{"formula": "a-InGaZnO₄", "case": "In atom (bonded to 5 O; 3.72 Å from the defect) at an O vacancy holding one H (charge -1; as H on metal; the missing O was bonded to 1 In and 2 Ga; nearest metals Ga at 1.5 Å, Zn at 1.6 Å, Zn at 2.3 Å, Ga at 2.5 Å and Ga at 3.0 Å)", "xc": "LAK on r2SCAN geometries", "remark": "such values missed their lab check, which had only other elements; a learned potential made the glass; metals trap two of the electrons, and in HSE06 such forms are almost never as stable as charge +1", "¹¹⁵In nuclear quadrupole coupling constant (C_Q) [MHz]": 275}